DFT results

According to r2SCAN, the Sn/BP(110) metal-semiconductor junction has an interfacial energy σ of 1.42 J/m².
According to r2SCAN, the Ni3Ge/Si(111) metal-semiconductor junction has an interfacial energy σ of -0.282 J/m².
According to r2SCAN, the Be/CdTe(001) metal-semiconductor junction has an interfacial energy σ of 1.52 J/m².
According to r2SCAN, the HfSi2/Ge(110) metal-semiconductor junction has an interfacial energy σ of 0.840 J/m².
At the r2SCAN level, TaC on InAlAs2(110) shows an interfacial energy σ of 1.41 J/m².
According to r2SCAN, Rh2Si on InAlAs2(110) has an interfacial energy σ of 1.05 J/m².
According to r2SCAN, the NiSi2/InGaAs2(001) metal-semiconductor junction has an interfacial energy σ of 1.18 J/m².
At the r2SCAN level, the NiSi2/CdSe(10-10) metal-semiconductor junction shows an interfacial energy σ of 0.991 J/m².
At the r2SCAN level, the Ga/AlAs(001) metal-semiconductor junction shows an interfacial energy σ of 0.665 J/m².
According to r2SCAN, YGe on Ge(111) has an interfacial energy σ of 0.663 J/m².
According to r2SCAN, Be on InAlP2(001) has an interfacial energy σ of 1.43 J/m².
According to r2SCAN, the Ti/AlP(110) metal-semiconductor junction has an interfacial energy σ of -1.05 J/m².
At the r2SCAN level, the Au/Ga2AsP(001) metal-semiconductor junction shows an interfacial energy σ of 0.522 J/m².
At the r2SCAN level, the Sc/AlSb(001) metal-semiconductor junction shows an interfacial energy σ of -1.19 J/m².
According to r2SCAN, the ErSb/SiGe(001) metal-semiconductor junction has an interfacial energy σ of 1.07 J/m².
According to r2SCAN, the Er3Si5/InGaP2(110) metal-semiconductor junction has an interfacial energy σ of -0.186 J/m².
According to r2SCAN, the Cr/SiGe(110) metal-semiconductor junction has an interfacial energy σ of 1.17 J/m².
According to r2SCAN, the TiSi/Si(001) metal-semiconductor junction, with Li segregation has an interfacial energy σ of 1.37 J/m².
At the r2SCAN level, the PtGe2/CdTe(110) metal-semiconductor junction shows an interfacial energy σ of 0.800 J/m².
At the r2SCAN level, Na on AlGaSb2(110) shows an interfacial energy σ of -1.01 J/m².
According to r2SCAN, Cd on BAs(001) has an interfacial energy σ of 0.244 J/m².
According to r2SCAN, the Lu/CdS(000-1) metal-semiconductor junction has an interfacial energy σ of -4.35 J/m².
According to r2SCAN, the Pd2Si/GaAs(110) metal-semiconductor junction has an interfacial energy σ of 1.03 J/m².
According to r2SCAN, the NiSi2/Cd2SeTe(001) metal-semiconductor junction has an interfacial energy σ of 0.972 J/m².
At the r2SCAN level, the Sc/In2AsP(001) metal-semiconductor junction shows an interfacial energy σ of -2.65 J/m².
According to r2SCAN, WGe2 on Ge(001) has an interfacial energy σ of 1.14 J/m².
According to r2SCAN, the Zr5Si3/CdZnTe2(001) metal-semiconductor junction has an interfacial energy σ of 0.349 J/m².
At the r2SCAN level, Li on Si(001) shows an interfacial energy σ of -0.246 J/m².
According to r2SCAN, the Tl/In2AsP(001) metal-semiconductor junction has an interfacial energy σ of 0.654 J/m².
At the r2SCAN level, the Y3Ge5/Ga2AsP(001) metal-semiconductor junction shows an interfacial energy σ of -0.243 J/m².
According to r2SCAN, the Pt2Ge/BP(001) metal-semiconductor junction has an interfacial energy σ of 0.288 J/m².
According to r2SCAN, the WSi2/CdS(10-10) metal-semiconductor junction has an interfacial energy σ of 1.65 J/m².